an O vacancy with added N near the interface of Al2O3 on As-terminated In0.5Ga0.5As(001) (1.0 Å into the amorphous Al2O3 from interface 1, the upper As-terminated (001) face of In0.5Ga0.5As against Al2O3) was studied in HISS (remark: one site in one model; shallow levels aren't counted), where its charge state stable throughout the band gap of In₀.₅Ga₀.₅As equals -1 e.